First-principles data

| crystal | symmetry | method | magnetic moment per atom [μB/atom] |
|---|---|---|---|
| ordered Cs0.5Na1.5MnF6 | P-4m2 | r2SCAN | 0.33 |